| crystal | space group | system | theory | result |
|---|---|---|---|---|
| VCrIrSi | F4̄3m, no. 216 | substitutional In impurity at the Si site (In_Si), 25% In doping | DFT-r2SCAN | N(E) within ~0.4 eV of E_F 0.523 states/eV per atom |
| La₆AgIn₅ | - | (010) slab, thickness ≈ 8 Å, indexed as {110} in the underlying cubic cell | WC | calculated E_g 0.0 eV |
| Ba₂ScP₂ | C2/c, no. 15 | neutral missing P atom (V_P), 30-atom supercell, elemental reference states | DFT-PBEsol | formation energy E_f 3.8 eV |
| Na2PbMnBr6 | R3 | neutral Pb-on-Br antisite (site 2 of 2), 30-atom cell | DFT-PBEsol | net μ_spin per cell 14 μ_B; largest single-site spin moment (m_max) 4.435 μ_B |